Within GAM, ZrNbSi (space group Ima2) is found to have an electronic DOS in a window of about ±0.2 eV centered on the Fermi energy of 0.582 states/eV per atom, a direction-averaged Drude plasma frequency of 3.763 eV and a direction-averaged ρλ of 14.71 10⁻¹⁶ Ω m².

Within HSEsol, BaAu2BAs (space group I4mm) (on the lattice of BaIr2BAs) is found to have an electronic DOS in a window of about ±0.2 eV centered on the Fermi energy of 0.409 states/eV per atom.